Ta2SSe3 (P3m1), I_Se (site 3 of 3), 1 out of 12
functional: LDA
remark: doubtful: the cells may differ in a second way, such as a distortion that only some of them made, so their differences needn't come from the stated change
density of states within about 0.4 eV of the Fermi level: 0.523 states/eV per atom

Nb2W2S5Se3 (P3m1), As substituting for S (site 1 of 5), 1 in 15
functional: PBE+D3(BJ)
density of states within about 0.4 eV of the Fermi level: 0.393 states/eV per atom

IrPt (Pmmn)
functional: LAK
density of states within about 0.4 eV of the Fermi level: 1.173 states/eV per atom

C15 CaAl2, La_Ca, 6.25% La doping
functional: PBE
density of states within about 0.4 eV of the Fermi level: 0.540 states/eV per atom

TiSiGe (P2/c), neutral Ti-on-Si antisite, 24-atom cell
functional: PBEsol
density of states within about 0.4 eV of the Fermi level: 0.480 states/eV per atom

Hf2V2GeSi (P4mm), Ge_Si^0, 24 atoms per supercell
functional: PBEsol
density of states within about 0.4 eV of the Fermi level: 0.460 states/eV per atom

TiFe (Pm-3m)
functional: LDA
density of states within about 0.4 eV of the Fermi level: 0.427 states/eV per atom

FeMoAs2 (Pmn21), W_Mo, 25% W doping
functional: r2SCAN
density of states within about 0.4 eV of the Fermi level: 0.517 states/eV per atom
spin polarisation near the Fermi level: -29.59 %
net spin moment of the cell: 8.999 μB
largest spin moment on one atom: 2.439 μB

Si2CGe (Pm), V_C^0 (next to 3 Ge and 1 Si), 32 atoms per supercell
functional: GFN1-xTB (tight binding)
density of states within about 0.4 eV of the Fermi level: 0.225 states/eV per atom

CoCu2Au3In6 (P2/m)
functional: LDA
density of states within about 0.4 eV of the Fermi level: 0.440 states/eV per atom

NiZnAl4 (I422), Ag_Zn, 1 out of 4
functional: PBEsol
density of states within about 0.4 eV of the Fermi level: 0.385 states/eV per atom

Ag2CuAl3 (P3m1)
functional: PBEsol
density of states within about 0.4 eV of the Fermi level: 0.313 states/eV per atom